Computed values

Compound	Space group	Method	Computed energy gap [eV]	experiment
Ta<sub>2</sub>NiIrPt<sub>2</sub>Zn<sub>2</sub>	C222, #21	DFT (r2SCAN)	0.0	-
Mo<sub>2</sub>SiP	P4mm, #99	HSE12s	0.0	-
Pb<sub>3</sub>CdSn<sub>2</sub>S<sub>6</sub>	Amm2, #38	hybrid DFT (HSE06)	0.5	-
ScSF	P4/nmm, #129	PBE0+SOC	2.3	-
CsNaS	R-3m, #166	hybrid DFT (HSE06)	2.8	-
Cs<sub>2</sub>KCl<sub>3</sub>	P-3m1, #164	HSE03	5.9	-
Ta<sub>2</sub>Ge	I4/mcm, #140	hybrid DFT (HSE06)	0.0	Ta2Ge (phase not stated): band gap 0 eV (a metal, no gap)
NaLaRuH<sub>6</sub>	F-43m, #216	DFT (r2SCAN)	2.6	-